First-principles data

Formula & System & Method & Remark & Peak cross-section of the O K-edge absorption (1st of 4 peaks) [Mb] & Peak cross-section of the O K-edge absorption (2nd of 4 peaks) [Mb] & Peak cross-section of the O K-edge absorption (3rd of 4 peaks) [Mb] & Peak cross-section of the O K-edge absorption (4th of 4 peaks) [Mb] \\
\hline
amorphous phase of InGaZnO$_{4}$ (270 K/ps quench) & O atom (of a hydroxyl; neighbours Ga at 1.87 Å (which has 4 O), In at 2.14 Å (6 O); H at 1.022 Å; 1.02 Å from the defect) at interstitial H (charge +1; as a hydroxyl; nearest metals Ga at 2.3 Å, Zn at 2.5 Å, Zn at 2.7 Å, In at 2.8 Å and In at 3.5 Å), broadening of 1 eV, energy axis shifted so the ZnO peak matches experiment & LAK with a full core hole on r²SCAN geometries & not checked against measurements; a learned potential made the glass; includes a lasting rearrangement of the glass & 0.88 & 1.21 & 0.50 & 0.36 \\